Calculated properties

1. PtN2 (space group Pa-3), -0.5% biaxial strain in the (111) plane: DFT (PBEsol) hole mass (harmonic mean over directions) 0.274 m_e, energy relative to the unstrained cell 0.784 meV/atom, mean in-plane stress, positive in tension -2.744 GPa
2. Tl2SnF2Cl4 (space group C2/m), +2% biaxial strain in the (001) plane: rev-vdW-DF2 hole mass (harmonic mean over directions) 0.788 m_e, energy relative to the unstrained cell 0.559 meV/atom, mean in-plane stress, positive in tension 0.293 GPa
3. Cs3RbSe2 (space group No. 69): r2SCAN meta-GGA hole mass (harmonic mean over directions) 2.143 m_e, energy relative to the P-4m2 order -1.213 meV/atom
4. Rb3TaTe4 (space group No. 217), +2.4% equibiaxial strain in (001): DFT (PBEsol) hole mass (harmonic mean over directions) 0.808 m_e, energy relative to the unstrained cell 4.005 meV/atom, mean in-plane stress, positive in tension 0.640 GPa
5. C5H9NO3S (space group P1): MVS hole mass (harmonic mean over directions) 3.314 m_e
6. C5N4 (space group No. 161), sheared by +4.5% between the [1-100] and [11-20] axes: SCAN+rVV10 (remark: doubtful) hole mass (harmonic mean over directions) 3.153 m_e
7. K2AgRhCl6 (space group Fm-3m): OFR2 hole mass (harmonic mean over directions) 2.401 m_e
8. C6H8Cl2N2Ni (space group P2/c): DFT-LDA (remark: doubtful) hole mass (harmonic mean over directions) 2.452 m_e
9. La3Y2AlO9 (space group P3m1): DFT (PBEsol) (remark: doubtful) hole mass (harmonic mean over directions) 3.904 m_e
10. Cs6TaNbSe8 (space group No. 215): HLE17 hole mass (harmonic mean over directions) 2.347 m_e
11. Zr2SnS6 (space group P-3m1): rev-vdW-DF2 hole mass (harmonic mean over directions) 0.733 m_e
12. PbCd2SeTe2 (space group No. 8): OFR2 hole mass (harmonic mean over directions) 0.693 m_e
13. CsAuSe2 (space group P4/mbm), at 0.5 GPa: DFT (PBEsol) hole mass (harmonic mean over directions) 0.906 m_e
14. NaBaTiBiO6 (space group No. 216), +0.5% equibiaxial strain in (001): DFT (PBEsol) (remark: doubtful) hole mass (harmonic mean over directions) 1.288 m_e
15. C6H4N2O (space group No. 14): mTASK (remark: doubtful) hole mass (harmonic mean over directions) 4.306 m_e
16. Li2SiTeO6 (space group No. 146): DFT (PBEsol) hole mass (harmonic mean over directions) 3.091 m_e, shear modulus (Hill average) 42.12 GPa, Young's modulus (Hill average) 109.7 GPa, elastic constant C11 298.8 GPa, elastic constant C12 108.7 GPa